Simulation summary

We ran r²SCAN on Mg at the Σ17 (410)[001] symmetric tilt grain boundary in fcc Cu (substituting for Cu, 1.26 solute atoms per nm²) and found that its closest Mg-Cu approach is 2.68 Å, its QTAIM (Bader) atomic charge of the Mg solute is 1.60 e and its change in grain boundary normal expansion with respect to the clean boundary is 0.06 Å.